Computed values

1. Cd2GeO6Sn [R3]: PBE (remark: doubtful) hole conductivity effective mass (directional harmonic mean) 2.653 m_e
2. GeLi2O3 [Cmc21], under biaxial strain of +1% in the (010) plane, other dimensions fixed: r2SCAN (remark: doubtful) hole conductivity effective mass (directional harmonic mean) 2.943 m_e
3. BaO6SrTi2 [P4mm]: WC hole conductivity effective mass (directional harmonic mean) 1.170 m_e
4. SSeW [P-3m1], +2.4% uniaxial deformation along [1-100]: GFN1-xTB (tight binding) hole conductivity effective mass (directional harmonic mean) 0.869 m_e, strain-induced change in total energy 5.705 meV atom⁻¹, uniaxial stress (tension positive) 4.152 GPa
5. MoO12Te3 [Im-3m]: PBE (remark: doubtful) hole conductivity effective mass (directional harmonic mean) 1.270 m_e
6. In2GaAlO6 [P-6m2]: LDA hole conductivity effective mass (directional harmonic mean) 1.835 m_e
7. AlGaMgSe4 [I-4], under an applied pressure of 4 GPa: PBEsol hole conductivity effective mass (directional harmonic mean) 0.387 m_e
8. Si2GeO6 [C222], +1% uniaxial strain along [100]: PBEsol+D3 (remark: doubtful) hole conductivity effective mass (directional harmonic mean) 2.671 m_e